At the RPBE//rev-vdW-DF2 level, the reaction step from IrF6* and AlH2* to IrF5* and AlH2F* on the Ir(111) facet (remark: a bond is so stretched that an adsorbate may be little more than its pieces; a lower path, on which other bonds change too, may exist) shows a ΔE‡ from the separately adsorbed reactants of 0.66 eV. According to transition-state theory on PBE0-D3(BJ), the gas-phase reaction SbH2(nPr) → SbH + C3H8 (remark: not checked against measurements; the products need a change of spin) has a log10 of the high-pressure-limit rate constant in s⁻¹ at 200 °C of -5.9, a log10 of the high-pressure-limit rate constant in s⁻¹ at 300 °C of -2.5 and a log10 of the high-pressure-limit rate constant in s⁻¹ at 400 °C of -0.1. At the B2GP-PLYP-D3(BJ)//ωB97X-D3(BJ) level, the gas-phase electron-impact dissociative ionization e + C2HCl3 → CHClCCl⁺ + Cl + 2e (parent molecule: trichloroethylene) (remark: this method's mean absolute error is over its lab check's limit) shows a thermochemical threshold at 0 K of 12.38 eV. At the CCSD(T)//PBE0-D3(BJ) level, the gas-phase reaction SiH3CH3 → SiHCH3 + H2 (remark: the same calculation in ωB97M-V missed its lab check on main-group barriers) shows a transition-state enthalpy relative to reactants at 298 K, one step of 257.4 kJ mol⁻¹. According to ωB97M-V/SMD//B3LYP-D4 with 12 explicit outer waters, [Ti(C2O4)(OH)2(H2O)2] (solvent: water) (octahedral, singlet, ligand bound by 2 carboxyl O; ligand, in any protonation state: oxalate) has an intrinsic atomic orbital charge summed over the explicit outer waters of 0.25 e. At the HSE06-D3//r2SCAN+rVV10 level, Si(100)-(2×1) with one OH and one H on each dimer (OH all on the same side of the row) and adsorbed MoOCl4 (coverage 0.85 per nm², reacted: split into MoCl4 (on O) and O (on Si), 1 Mo-O bond opened) (remark: not checked against measurements; other products may be lower) shows a reactive adsorption energy E_ads vs. gas-phase adsorbate (more negative = stronger binding) of -3.48 eV. According to HSE06, oxygen atom at a regular site near the amorphous HfO2/amorphous InGaZnO4 interface (1.8 Å into the amorphous HfO2 from interface 2, total charge +1, reaction: O-H → H on another O, sought towards the channel's middle) (remark: one path at one site in one model; the products have a lower arrangement; not checked against measurements) has a reverse activation energy of 0.13 eV and an energy change of the reaction (products minus reactants) of 0.72 eV. At the r2SCAN+rVV10 level, the 7-cation-layer free-standing (010) slab of C2/m θ-Al2O3 (bare slab, Miller indices for a 11.8 × 2.9 × 5.6 Å cell) (remark: not checked against measurements; it may have no barrier to the lower form; only metastable; the k-mesh can miss a band edge) shows an ionisation energy (mean of both faces) of 6.60 eV, an electron affinity χ (two-surface average) of 3.28 eV and a calculated electronic band gap (counting any surface states) of 3.32 eV. According to RPBE, Ir(111)/Ru(0001) (coherent interface, interfacial solute: H) (Γ = 1/0.77 atoms/nm², 1:1 interface supercell, twisted by 0°, Ru lattice strained 0.5% and 0.5%) (remark: not checked against measurements; an idealized interface, with no sites tried inside the Ru) has a min E_seg vs. interstitial solute in bulk Ir (E_seg < 0: segregation favored) of -0.33 eV. At the rev-vdW-DF2//r2SCAN+rVV10 level, the reaction MoCl5 → MoCl4* + Cl* (dissociative adsorption) on Ru(0001) clean surface (1.01 nm² supercell) (remark: r2SCAN+rVV10 missed its lab check on barriers; its electronic state is in doubt; other bonds change too) shows a reverse activation energy of 0.71 eV. According to HSE06, the point defect Al_Zr in monoclinic ZrO2 [P21/c] (charge +1, spin 1, about C1 symmetry, nucleus: Zr with 7 O at 2.03 to 2.28 Å, 2.28 Å from the atom with the most spin) (remark: a lower, rearranged state exists; the isotropic part lacks core polarization) has a Zr-91 spin-dipolar hyperfine constant A_dip (A∥ = A_iso + 2A_dip) of 0.51 MHz. At the transition-state theory on rev-vdW-DF2//r2SCAN+rVV10 level, the reaction O-H* + Ru(EtCp)(NC4H4) → O-Ru(EtCp)* + pyrrole (Ru(EtCp)(NC4H4) = (ethylcyclopentadienyl)(pyrrolyl)ruthenium) on β-Si3N4(0001) with 6.0 OH and 6.0 NH per nm² (1.50 nm² cell, gas at 10 Pa) (remark: not checked against measurements; the slab has a lower form) shows an Arrhenius activation energy for desorption of the gaseous product at 250 °C of 0.91 eV and a common logarithm of k_des in s⁻¹ for the volatile product at 250 °C of 8.9. At the PBE0-D3(BJ)//ωB97X-D3(BJ) level, the product complex of the gas-phase abstraction TiBr4 + SiCl3 → TiBr3 + SiBrCl3 (doublet) (remark: not checked against measurements) shows an enthalpy minus the summed enthalpies of the isolated reactants, all at 298 K of -106.1 kJ mol⁻¹. At the transition-state theory on optB88-vdW//r2SCAN+rVV10 level, the reaction O-[C6H15Si]* + HfCp(NMe2)3 → O-Hf(C5H5)(NMe2)2* + [C6H15Si]NMe2 (HfCp(NMe2)3 = (cyclopentadienyl)tris(dimethylamido)hafnium) at a full inhibitor layer of butyl(dimethylamino)dimethylsilane (bound by SiMe2(nBu)(NMe2) + H* → SiC6H15* + C2H7N; 2.5 per nm²), less one molecule per cell, on amorphous HfO2 with 6.7 OH per nm² (1.19 nm² cell, gas at 10 Pa) (remark: not checked against measurements; from a constrained structure, not a true saddle; one patch of a glass that a learned potential made; the final products' energy is unknown; with estimated vibrations) shows a common logarithm of the net per-site reaction rate in s⁻¹ at 150 °C, competition from other reactions ignored of -37.7, a common logarithm of the net per-site reaction rate in s⁻¹ at 250 °C, competition from other reactions ignored of -31.6 and a common logarithm of the net per-site reaction rate in s⁻¹ at 350 °C, competition from other reactions ignored of -27.5. According to optB88-vdW//rev-vdW-DF2, adsorbed TiF3 on the Al-terminated γ-TiAl(110) surface (remark: the same calculation in rev-vdW-DF2 missed its lab check) has an E_ads (negative if bound) of -2.74 eV and a formation energy referenced to solid Ti and gas-phase HF and H2 of -6.20 eV. At the ωB97M-V/SMD//B3LYP-D4 level, the aqueous cleavage of the Si-Br bond of Si(SiH3)3-Br (a cluster model of silicon after a halogen's etch) by water (helped by NH3) (3 further explicit waters, etchant at 1 mol/L, direct path with no adduct) (remark: this method missed its lab check; no saddle was found, so a constrained structure stands in for it) shows an electronic energy of the transition state relative to the separated reactants (Si-O forms, Si-Br breaks and H transfer) of -28.4 kJ/mol.